Simulation summary

[r2SCAN] Ca2BiHfO6 (space group R3, rhombohedral) (remark: without LO-TO splitting): top zone-centre optical mode = 669 1/cm
[r2SCAN] SrTaO2N (space group Cc) (remark: without LO-TO splitting): top zone-centre optical mode = 987 1/cm